DFT results

bare W(110) versus amorphous SiO2 with 4.1 OH per nm², initial uptake of HfCl4 after the inhibitor iodoethane (100 Pa; a full layer wherever it stays), precursor at 10 Pa; transition-state theory on rev-vdW-DF2//r2SCAN+rVV10 (no better than guessing on published processes) (remark: this method missed its lab check on sticking probabilities; first steps on ideal surfaces, not a film's selectivity; one patch of a glass that a learned potential made; the limits are for a further step that takes 1 s or no time; the slab has a lower form; this approach missed its lab check on selectivity; uptake on W(110) is rough); lower limit of log10 of the uptake rate on W(110) over that on SiO2 (150 °C) -17.9; lower limit of log10 of the uptake rate on W(110) over that on SiO2 (250 °C) -17.5; lower limit of log10 of the uptake rate on W(110) over that on SiO2 (350 °C) -16.9; upper limit of log10 of the uptake rate on W(110) over that on SiO2 (150 °C) -4.9; upper limit of log10 of the uptake rate on W(110) over that on SiO2 (250 °C) -4.5; upper limit of log10 of the uptake rate on W(110) over that on SiO2 (350 °C) -3.8